{"compound": "BiBPAs", "space_group": "R3m, #160", "method": "r2SCAN", "remark": "doubtful", "mean Fermi speed [10⁵ m/s]": 5.514}